{"compound": "H-covered Si(100)-p(2×1) with all dimers doubly occupied (one H per dimer Si)", "system": "surface Si atom (bonded to 3 Si, and to O of the adsorbate; level with the adsorbate-free surface's top heavy atom) beside reacted acetone (turned into C3H7O (with H from the slab, on Si)), θ = 0.85 nm⁻²", "method": "HSE06 ΔSCF on r2SCAN+rVV10 geometries", "remark": "other products may be lower", "core-level Si 2p3/2 binding energy (from the vacuum level of the adsorbate-free surface, calibrated to one measured line) [eV]": 104.73, "core-level Si 2p3/2 binding-energy shift (relative to the substrate's own line) [eV]": 0.82}
{"compound": "β-Si3N4(0001) with 6.0 Cl and 6.0 NH per nm²", "system": "surface Si atom (bonded to 3 N and Cl; 1.8 Å below the surface's top heavy atom; one of 9 alike)", "method": "PBEsol ΔSCF on r2SCAN+rVV10 geometries", "remark": "its lab check passed, but had no case like this", "core-level Si 2p3/2 binding energy (from the vacuum level, calibrated to one measured line) [eV]": 107.14, "core-level Si 2p3/2 binding-energy shift (relative to the substrate's own line) [eV]": 0.41}
{"compound": "dried amorphous SiO2 substrate with exposed, strained silicon sites and 1.4 × 10¹⁴ free OH groups per cm²", "system": "surface Si atom (bonded to 4 O, and to O of the adsorbate; 1.0 Å below the adsorbate-free surface's top heavy atom; one of 2 alike) beside intact adsorbed Si(nPr)(OMe)3, θ = 0.69 nm⁻²", "method": "HSE06 ΔSCF on r2SCAN+rVV10 geometries", "remark": "its lab check passed, but had no case like this; one small patch, and a learned potential made the glass; the surface is metastable, as it has a lower form", "core-level Si 2p3/2 binding energy (from the vacuum level of the adsorbate-free surface, calibrated to one measured line) [eV]": 109.48, "core-level Si 2p3/2 binding-energy shift (relative to the substrate's own line) [eV]": 0.63}
{"compound": "hydroxylated anatase TiO2(001), with 4.7 terminal OH per nm²", "system": "Si atom (in C3H9Si; bonded to 3 C, and to O of the surface) of the adsorbed product of the step O-H* + SiMe3(NMe2) → O-SiMe3* + HNMe2, coverage 0.78 per nm²", "method": "PBEsol ΔSCF on r2SCAN+rVV10 geometries", "remark": "its lab check passed, but had no case like this; the real surface's full reconstruction is left out; the product may have lower forms", "core-level Si 2p3/2 binding energy (from the vacuum level of the adsorbate-free surface, calibrated to one measured line) [eV]": 105.91}
{"compound": "clean NiSi(010) (Pnma setting, b the shortest axis)", "system": "surface Si atom (bonded to 4 Ni and Si, and to C of the adsorbate; 0.2 Å above the adsorbate-free surface's top heavy atom; one of 3 alike) beside intact adsorbed aniline, θ = 0.89 nm⁻²", "method": "r2SCAN ΔSCF on r2SCAN+rVV10 geometries", "remark": "its lab check passed, but had no case like this; the thin slab distorts; the surface is metastable, as it has a lower form", "core-level Si 2p3/2 binding energy (from the Fermi level, calibrated to one measured line) [eV]": 99.39, "core-level Si 2p3/2 binding-energy shift (relative to the substrate's own line) [eV]": -0.18, "initial-state part of the Si 2p3/2 shift (relative to the substrate's own line) [eV]": -0.18, "final-state (screening) part of the Si 2p3/2 shift (relative to the substrate's own line) [eV]": 0.00}
{"compound": "bare C54-TiSi2(001)", "system": "surface Si atom (bonded to 4 Ti and Si, and to In of the adsorbate; level with the adsorbate-free surface's top heavy atom; one of 2 alike) beside intact adsorbed InMe3, coverage 0.64 per nm²", "method": "PBEsol ΔSCF on r2SCAN+rVV10 geometries", "remark": "its lab check passed, but had no case like this; the thin slab distorts; the surface is metastable, as it has a lower form; at best metastable, as a reacted form is lower", "core-level Si 2p3/2 binding energy (from the Fermi level, calibrated to one measured line) [eV]": 99.38, "core-level Si 2p3/2 binding-energy shift (relative to the substrate's own line) [eV]": 0.23}
{"compound": "clean MgO(100)", "system": "Si atom (bonded to 2 H and 2 Cl, and to O of the surface) of intact adsorbed SiH2Cl2, θ = 0.71 nm⁻²", "method": "r2SCAN ΔSCF on r2SCAN+rVV10 geometries", "remark": "its lab check passed, but had no case like this; a bond of the surface opens", "core-level Si 2p3/2 binding energy (from the vacuum level of the adsorbate-free surface, calibrated to one measured line) [eV]": 106.31}
{"compound": "clean TiN(100)", "system": "Si atom (in H9NSi3; bonded to 3 H and N) of reacted trisilylamine (rearranged), θ = 0.86 nm⁻²", "method": "PBEsol ΔSCF on r2SCAN+rVV10 geometries", "remark": "its lab check passed, but had no case like this; other products may be lower", "core-level Si 2p3/2 binding energy (from the Fermi level, calibrated to one measured line) [eV]": 101.69}
{"compound": "Si0.5Ge0.5(100) with OH and H coadsorbed at the Si and Ge sites, respectively, of every dimer, on alternate sides of the row", "system": "surface Si atom (bonded to Si and Ge, and to 2 O of the adsorbate; 1.3 Å below the adsorbate-free surface's top heavy atom) beside reacted H2O2 (split into O (on Si), OH (on Si) and H2O (with OH from the slab, with no bond to the surface)), θ = 0.82 nm⁻²", "method": "r2SCAN ΔSCF on r2SCAN+rVV10 geometries", "remark": "one random arrangement of the alloy; other products may be lower", "core-level Si 2p3/2 binding energy (from the vacuum level of the adsorbate-free surface, calibrated to one measured line) [eV]": 105.35, "core-level Si 2p3/2 binding-energy shift (relative to the substrate's own line) [eV]": 1.71, "initial-state part of the Si 2p3/2 shift (relative to the substrate's own line) [eV]": 0.89, "final-state (screening) part of the Si 2p3/2 shift (relative to the substrate's own line) [eV]": 0.82}
{"compound": "clean CoSi2(111) surface with Si–Co–Si trilayer termination", "system": "surface Si atom (bonded to 3 Co and 3 Si, and to O of the adsorbate; 0.1 Å below the adsorbate-free surface's top heavy atom) beside intact adsorbed EtCOOH, θ = 0.91 nm⁻²", "method": "r2SCAN ΔSCF on r2SCAN+rVV10 geometries", "remark": "its lab check passed, but had no case like this; at best metastable, as a reacted form is lower", "core-level Si 2p3/2 binding energy (from the Fermi level, calibrated to one measured line) [eV]": 99.73, "core-level Si 2p3/2 binding-energy shift (relative to the substrate's own line) [eV]": 0.34, "initial-state part of the Si 2p3/2 shift (relative to the substrate's own line) [eV]": 0.33, "final-state (screening) part of the Si 2p3/2 shift (relative to the substrate's own line) [eV]": 0.01}
{"compound": "Mo(110) with one threefold-site O atom per two top-layer Mo atoms (2×1 periodicity)", "system": "Si atom (bonded to 3 H and N; Si-N 1.73 Å; one of 2 alike) of intact adsorbed trisilylamine, θ = 0.89 nm⁻²", "method": "r2SCAN ΔSCF on r2SCAN+rVV10 geometries", "remark": "its lab check passed, but had no case like this; at best metastable, as a reacted form is lower", "core-level Si 2p3/2 binding energy (from the Fermi level, calibrated to one measured line) [eV]": 101.06}
{"compound": "amorphous Al2O3 with 7.2 OH per nm²", "system": "Si atom (bonded to O and 3 C) of intact adsorbed SiMe3(OMe), coverage 0.90 per nm²", "method": "r2SCAN ΔSCF on r2SCAN+rVV10 geometries", "remark": "its lab check passed, but had no case like this; one small patch, and a learned potential made the glass; the surface is metastable, as it has a lower form", "core-level Si 2p3/2 binding energy (from the vacuum level of the adsorbate-free surface, calibrated to one measured line) [eV]": 106.80}